First-principles data

Ag2InAsS4 (space group Aem2) / PET-MAD-S 1.6 (machine-learned potential) / cell volume per atom: 24.1 Å³ per atom
hexagonal Al3 Cu1 Ir1 Ni1 Y3 (space group P-6) / r2SCAN meta-GGA / lattice parameter along the a axis: 7.040 Å / lattice constant c: 3.974 Å / volumetric mass density: 6.446 g cm⁻³ / mean NN distance: 2.718 Å
monoclinic Cr2 N4 Nb1 Ti1 (space group Cm) / r2SCAN meta-GGA / D(E) averaged from about 0.4 eV below to about 0.4 eV above E_F: 0.254 states/eV per atom / maximum atom-resolved spin moment: 2.471 μB
tetragonal Mg1 Pb4 Se1 Te4 (space group I4/mmm) / B3LYP / median photon energy hν for optical transitions: 3.218 eV